Task: estimate the optB88-vdW//rev-vdW-DF2 result for decomposition of adsorbed CCC to adsorbed C2 and adsorbed atomic carbon on Si-terminated TaSi2(10-12) (remark: not checked against measurements; the surface itself rearranges).
Answer: reaction energy with each species adsorbed separately 0.85 eV

Task: estimate the PBE0-D3(BJ) on r²SCAN+rVV10 geometries result for the reaction Si-C + H2S → Si-SH + H-C of one molecule with one Si-C bond in hydrogenated amorphous silicon carbonitride (SiCN:H) with 39% H (modelled as Si36N22C28H54) (at one 1.92 Å bond picked for a low transition state, with the attacked Si bonded to 2 N and 2 C, and the leaving C to 1 H and 3 Si at angles of 93°, 102° and 146° to the bond) (remark: the same calculation in r2SCAN+rVV10 missed its lab check on reaction energies; the glass is a bond-switching model).
Answer: Δ_rE relative to the infinitely separated molecule and glass, negative if exoergic -0.73 eV

Task: estimate the optB88-vdW//rev-vdW-DF2 result for the H-transfer step from adsorbed CH2C(CH2)CHO to the Ru(0001) surface, CH2C(CH2)CHO* → CH2C(CH2)CO* + H* (remark: not checked against measurements).
Answer: reaction energy with each species adsorbed separately -0.09 eV

Task: estimate the rev-vdW-DF2 result for ligand dissociation Zn(C2H5)(acac)* → acac* + Zn(C2H5)* on the (111) facet of Ir (acac: acetylacetonate) (remark: this method puts whole depositions too far uphill).
Answer: reaction energy with each species adsorbed separately 0.16 eV

Task: estimate the RPBE//rev-vdW-DF2 result for the dissociation of SiN* into N* and Si* on Si-terminated C54 TiSi2(111) (remark: not checked against measurements; the surface itself rearranges).
Answer: reaction energy with each species adsorbed separately -0.10 eV

Task: estimate the RPBE//rev-vdW-DF2 result for the reaction CH3NC(CH3)NC* → CH2NC(CH3)NC* + H* on Ni(111) (remark: not checked against measurements).
Answer: reaction energy with each species adsorbed separately 0.33 eV

Q: What does rev-vdW-DF2 give for the H-transfer step from adsorbed CH3C(O)2CHC(CH3)O to the Mo(110) surface, CH3C(O)2CHC(CH3)O* → CH3C(O)2CHC(CH2)O* + H* (remark: not checked against measurements)?
A: The reaction energy with each species adsorbed separately is -0.52 eV.

Task: estimate the rev-vdW-DF2 result for Mo(HCl)(NH2)_ads → Mo(NH2)_ads + HCl_ads on Mo2N(001) (β phase, Mo/N surface termination) (remark: this method puts whole depositions too far uphill).
Answer: reaction energy with each species adsorbed separately 0.06 eV

Q: What does rev-vdW-DF2 give for the reaction O2* → 2 O* on Rh(111) precovered with 1.9 acac per nm² (1.57 nm² cell, acac: acetylacetonate) (remark: not checked against measurements)?
A: The reaction energy with each species adsorbed separately is -2.53 eV.

Q: What does r²SCAN+rVV10 give for the reaction AsH3 → AsH2* + H* on Cl-terminated Si0.5Ge0.5(100)-(2×1) (one Cl per dimer atom) (cell footprint 1.22 nm²) (remark: not checked against measurements; one random arrangement of the alloy)?
A: The reaction energy from the separated reactants to the adsorbed products is 0.23 eV.

Q: What does r²SCAN+rVV10 give for the reaction Mo(CO)6 → Mo(CO)5* + CO* at a full inhibitor layer of 3-hexyne (bound by hexyne → C6H9* + ½ H2; 3.4 per nm²) on bare W(110) surface (cell footprint 1.48 nm²) (remark: not checked against measurements; other bonds change too)?
A: The reaction energy from the separated reactants to the adsorbed products is 0.40 eV.

Q: What does r²SCAN+rVV10//rev-vdW-DF2 give for AlH2(N(CH3)2)(ads) → AlH(N(CH3)2)(ads) + H(ads) on IrAl(110) (Al/Ir-terminated) (remark: this method puts whole depositions too far uphill; a bond is so stretched that an adsorbate may be little more than its pieces)?
A: The reaction energy with each species adsorbed separately is -0.18 eV.

Q: What does ωB97M-V//r²SCAN+rVV10 give for the reaction O-H* + HfCp(NMe2)3 → O-Hf(C5H5)(NMe2)2* + HNMe2 (HfCp(NMe2)3 = (cyclopentadienyl)tris(dimethylamido)hafnium) at a full inhibitor layer of ethanethiol (bound by EtSH + OH* → C2H5S* + H2O; 3.3 per nm²), less one molecule per cell, on amorphous HfO2 surface bearing 6.7 OH groups per nm² (cell footprint 1.19 nm²) (remark: not checked against measurements; one patch of a glass that a learned potential made)?
A: The reaction energy from the separated reactants to the separated products is -1.35 eV.

Task: estimate the RPBE//r²SCAN+rVV10 result for the etch step (*Ge)2(*SiH)SiH + H(g) → (*Ge)(*SiH)SiH2 + *Ge• (H• breaking the Si-Ge back bond, from the Si side; Ge in place of two of the site's Si neighbours) on (2×1) Si(100) with H on every dimer atom, one each (simulation cell with a 1.18 nm² cross-section parallel to the surface) (remark: not checked against measurements).
Answer: ΔE from the separated reactants to the product -1.08 eV

Task: estimate the optB88-vdW//rev-vdW-DF2 result for Al(C2H5)2Br* → Al(C2H5)2* + Br* on the Al-terminated Al3Ta(110) surface (remark: this method puts whole depositions too far uphill).
Answer: reaction energy with each species adsorbed separately 0.39 eV

Task: estimate the r²SCAN+rVV10//rev-vdW-DF2 result for the reaction TiCp(NH)Cl2* → Ti(HCl)CpNCl* on N/Ti-terminated TiN(100) (remark: this method puts whole depositions too far uphill).
Answer: reaction energy with each species adsorbed separately 2.80 eV